Simulation summary

## molybdenum (Mo) in Im-3m, Mo-site Cu at the energy barrier top for 1/2[1-11] shear on (110)
DFT-r2SCAN results
remark: not checked against measurements
segregation energy at the site closest to the fault plane (negative = bound): -0.738 eV
change in fault energy per 1% of sites, estimated for a dilute random solid solution: -36.1 mJ/m²

## GaAs in F-43m, Sn on As's site at the antiphase boundary on (110), after sliding sideways from the ideal structure, charge -1
r²SCAN (VASP) results
remark: not checked against measurements; the reference site may not be converged
segregation energy at the site closest to the fault plane (negative = bound): -0.543 eV

## platinum (Pt) in Fm-3m, substitutional Ta on the Pt site at the (111) intrinsic stacking fault
DFT-r2SCAN results
remark: not checked against measurements
segregation energy at the site closest to the fault plane (negative = bound): -0.077 eV
E_seg at the most stable site near the fault, negative for binding: -0.079 eV

## Ag in place of one Si atom in the top plane of the Si-terminated IrSi(011) surface, axes b < a < c
rev-vdW-DF2 results
remark: this method missed its lab check on pure metals; reference state: a whole plane shifted sideways, so it may depend on the slab's size
E_segr from a like site at 4.5 Å depth to this site (negative if exothermic): -1.62 eV

## elemental silver (Ag) in Fm-3m, H interstitial at the (111) intrinsic stacking fault
RPBE on rescaled r²SCAN geometries (VASP) results
remark: not checked against measurements
segregation energy for the most stable site in the planar fault, with negative values meaning binding: -0.010 eV

## P substituting for one Ti atom 4.2 Å beneath the Si-terminated (021) surface of C49-TiSi2, axes a < c < b, P relaxes off the site
rev-vdW-DF2 results
remark: this method missed its lab check on pure metals; the real surface would probably be partly covered by its own adatoms; reference state: metastable, as a structure with a displaced host atom lies over 1 eV lower
E_segr from a like site at 4.5 Å depth to this site (negative if exothermic): -0.37 eV

## scandium trialuminide (Al3Sc) in Pm-3m, substitutional Zr solute on the Al site at a coherent (111) twin boundary
DFT-r2SCAN results
remark: not checked against measurements
segregation energy at the site closest to the fault plane (negative = bound): 0.007 eV
E_seg at the most stable site near the fault, negative for binding: -0.095 eV
change in fault energy per 1% of sites, estimated for a dilute random solid solution: -6.7 mJ/m²

## ruthenium metal (Ru) in P63/mmc, Zr replacing Ru at the I1 fault, (0001) plane,
RPBE on r²SCAN geometries results
remark: not checked against measurements
segregation energy at the site closest to the fault plane (negative = bound): -0.361 eV

## SiC in F-43m, Se on Si's site at the antiphase boundary on (110), after sliding sideways from the ideal structure, charge 0
PBEsol on r²SCAN geometries results
remark: not checked against measurements; the reference site may not be converged; the charge may not stay on the guest
segregation energy at the site closest to the fault plane (negative = bound): -1.848 eV

## tungsten (W) in Im-3m, B interstitial at the (112) coherent twin boundary
DFT-r2SCAN results
remark: not checked against measurements; may not be converged with the cell's size
segregation energy for the most stable site in the planar fault, with negative values meaning binding: -1.667 eV

## InP in F-43m, Al on In's site at the coherent twin boundary on (111), a rotation twin, charge 0
HSE06 on r²SCAN geometries (VASP) results
remark: not checked against measurements
segregation energy at the site closest to the fault plane (negative = bound): 0.013 eV
E_seg at the most stable site near the fault, negative for binding: -0.004 eV

## gallium(III) nitride (GaN) in P63mc, substitutional In on the Ga site at the (11-20) prismatic stacking fault, with a shift of 1/2[1-101], charge 0
HSE06 on r²SCAN geometries results
remark: not checked against measurements
segregation energy at the site closest to the fault plane (negative = bound): -0.105 eV

## indium(III) nitride (InN) in P63mc, Ti_In at the inversion domain boundary with the IDB* structure on the (10-10) plane, charge +1
PBEsol on r²SCAN geometries results
remark: not checked against measurements
segregation energy at the site closest to the fault plane (negative = bound): -0.050 eV
E_seg at the most stable site near the fault, negative for binding: -0.168 eV

## GaP in F-43m, Te on P's site at the antiphase boundary on (110), after sliding sideways from the ideal structure, charge +1
r²SCAN (VASP) results
remark: not checked against measurements; the reference site may not be converged
segregation energy at the site closest to the fault plane (negative = bound): 0.282 eV
E_seg at the most stable site near the fault, negative for binding: -0.012 eV

## copper (Cu) in Fm-3m, Cd substituting for Cu at an extrinsic stacking fault (ESF) on (111)
PBEsol on r²SCAN geometries results
remark: not checked against measurements
segregation energy at the site closest to the fault plane (negative = bound): -0.030 eV
E_seg at the most stable site near the fault, negative for binding: -0.031 eV

## S in place of one Rh atom 2.2 Å below the stepped Rh(211) surface, S relaxes off the site
rev-vdW-DF2 results
remark: this method missed its lab check on pure metals; metastable, as the impurity lies over 1 eV lower away from the site; reference state: run without spin, though it may be magnetic
E_segr from a like site at 4.5 Å depth to this site (negative if exothermic): -0.62 eV

## Mg_Si in CoSi(100) (Co/Si-terminated, site depth 0.6 Å)
rev-vdW-DF2 results
remark: this method missed its lab check on pure metals
E_segr from a like site at 4.4 Å depth to this site (negative if exothermic): -0.40 eV

## molybdenum disilicide (MoSi2) in I4/mmm, Se substituting for Si at the (110) stacking fault, with a shift of 1/4[1-11]
PBEsol on r²SCAN geometries results
remark: not checked against measurements
segregation energy at the site closest to the fault plane (negative = bound): 0.483 eV
E_seg at the most stable site near the fault, negative for binding: 0.067 eV

## silicon (Si) in P63/mmc, interstitial Cu at the I3 (T2) stacking fault on (0001), charge +1
PBEsol on rescaled r²SCAN geometries (VASP) results
remark: not checked against measurements
minimum segregation energy over sites in or beside the fault (negative for attraction): -0.090 eV

## niobium metal (Nb) in Im-3m, substitutional Rh solute on the Nb site at a coherent (112) twin boundary, after sliding sideways from the ideal structure
PBEsol on r²SCAN geometries results
remark: not checked against measurements
segregation energy at the site closest to the fault plane (negative = bound): 0.102 eV

## indium(III) arsenide (InAs) in F-43m, C_As at the (110) APB, after sliding sideways from the ideal structure, charge -1
HSE06 on r²SCAN geometries results
remark: not checked against measurements; the reference site may not be converged
segregation energy at the site closest to the fault plane (negative = bound): -0.057 eV
E_seg at the most stable site near the fault, negative for binding: -0.065 eV

## germanium (Ge) in Fd-3m, substitutional As solute on the Ge site at a coherent (111) twin boundary, charge 0, with its carrier, as in a heavily doped crystal
r²SCAN (VASP) results
remark: not checked against measurements
segregation energy at the site closest to the fault plane (negative = bound): -0.040 eV

## BAs in F-43m, interstitial Na at the coherent twin boundary on (111), a rotation twin, charge +1
HSE06 on r²SCAN geometries results
remark: not checked against measurements
minimum segregation energy over sites in the planar fault, for the side of the polar fault on which the defect has the lower energy, negative if bound to the fault: -0.679 eV

## nickel monoaluminide (NiAl) in Pm-3m, Si_Al at the (112) APB, with a shift of 1/2[11-1]
DFT-r2SCAN results
remark: not checked against measurements
segregation energy at the site closest to the fault plane (negative = bound): -0.054 eV
E_seg at the most stable site near the fault, negative for binding: -0.138 eV

## zinc(II) selenide (ZnSe) in F-43m, substitutional F on the Se site at the (111) intrinsic stacking fault, charge +1
HSE06 on r²SCAN geometries results
remark: not checked against measurements
dopant segregation energy at the site closest to the fault plane, taken from the side of the polar fault with the lower dopant energy, negative values meaning segregation is favored: -0.011 eV
minimum segregation energy over sites near the planar fault, for the side of the polar fault on which the defect has the lower energy, negative if bound to the fault: -0.025 eV

## RhAl in Pm-3m, Mg on Al's site at the antiphase boundary on (110), with a shift of 1/2[1-11], after sliding sideways from the ideal structure
DFT-r2SCAN results
remark: not checked against measurements
segregation energy at the site closest to the fault plane (negative = bound): 0.448 eV
E_seg at the most stable site near the fault, negative for binding: 0.201 eV

## aluminum (Al) in Fm-3m, substitutional Ni solute on the Al site at a coherent (111) twin boundary
PBEsol on rescaled r²SCAN geometries (VASP) results
remark: not checked against measurements
segregation energy at the site closest to the fault plane (negative = bound): 0.032 eV
E_seg at the most stable site near the fault, negative for binding: -0.021 eV

## WSi2 in I4/mmm, As on Si's site at the stacking fault on (110), with a shift of 1/4[1-11]
RPBE on r²SCAN geometries results
remark: not checked against measurements
segregation energy at the site closest to the fault plane (negative = bound): 0.241 eV
E_seg at the most stable site near the fault, negative for binding: 0.029 eV

## gallium antimonide (GaSb) in F-43m, substitutional N on the Sb site at the (111) intrinsic stacking fault, charge 0
HSE06 on r²SCAN geometries results
remark: not checked against measurements
segregation energy at the site closest to the fault plane (negative = bound): 0.014 eV
E_seg at the most stable site near the fault, negative for binding: 0.000 eV

## CdS in P63mc, Sc on Cd's site at the I2 stacking fault on (0001), charge +1
PBEsol on r²SCAN geometries results
remark: not checked against measurements
dopant segregation energy at the site closest to the fault plane, taken from the side of the polar fault with the lower dopant energy, negative values meaning segregation is favored: 0.069 eV
minimum segregation energy over sites near the planar fault, for the side of the polar fault on which the defect has the lower energy, negative if bound to the fault: 0.026 eV

## As in place of one Ta atom 0.8 Å below the Si-terminated TaSi2(10-12) surface, As relaxes off the site
r²SCAN+rVV10 on rescaled rev-vdW-DF2 geometries results
remark: the same calculation in rev-vdW-DF2 missed its lab check on pure metals; reference state: metastable, as a structure with a displaced host atom lies lower
E_segr from a like site at 4.2 Å depth to this site (negative if exothermic): -3.07 eV

## Ir in Fm-3m, Si on Ir's site at the intrinsic stacking fault on (111)
PBEsol on r²SCAN geometries results
remark: not checked against measurements
segregation energy at the site closest to the fault plane (negative = bound): -0.250 eV